Computed values

According to PET-OMat-S (machine-learned potential), Y₃Sc₂InN₆ [P3m1] has an energy of formation of -1.47 eV/atom. According to SCAN, GeH2 [P212121] (remark: doubtful: it includes the strain energy of another functional's geometry) has an energy of formation of 0.39 eV/atom. According to DFT (PBE), In₂AlN₂Sb [Imm2] has an energy of formation of 0.02 eV/atom. At the PET-OMat-S (machine-learned potential) level, InGaSSe [R3m] (remark: doubtful: it includes the strain energy of another functional's geometry) shows an energy of formation of -0.51 eV/atom. At the SevenNet-0 (machine-learned potential) level, Mg₂TiSiO₆ [R3̄] (R-3 order with 100% unlike pairs) shows an energy of formation of -2.82 eV/atom. At the LAK level, NaRhGe₃ [I4mm] (remark: doubtful: it includes the strain energy of another functional's geometry) shows an energy of formation of -0.14 eV/atom. According to optB88-vdW, monoclinic HfO₂ has an energy of formation of -3.97 eV/atom. In the lab, it shows a formation enthalpy of -1113 kJ/mol, or -3.845 eV/atom (monoclinic, 298 K). According to PET-MAD-S 1.6 (machine-learned potential), B5P4Sb [Imm2] has an energy of formation of -0.27 eV/atom. At the WC level, PbCaZr2O6 [P4/mmm] (remark: doubtful: it includes the strain energy of another functional's geometry) shows an energy of formation of -2.96 eV/atom. According to DFT (PBE), SnWO5 [Pmn21] (remark: doubtful: it includes the strain energy of another functional's geometry) has an energy of formation of -1.71 eV/atom. According to optB88-vdW, InSb [P4/nmm] has an energy of formation of 0.12 eV/atom. When InSb (zincblende, F-43m) is measured, the formation enthalpy is -30.5 kJ/mol (300 K). At the RPBE level, CaSrSn₂O₆ [Amm2] (remark: doubtful: it includes the strain energy of another functional's geometry) shows an energy of formation of -1.88 eV/atom.